First-principles data

1. LiFe₂(PO₄)₃ (space group R3̄): r2SCAN+U heat of formation -2.06 eV per atom
2. AuGeAs (space group Cc), spin polarisation off: r2SCAN+rVV10 heat of formation -0.11 eV per atom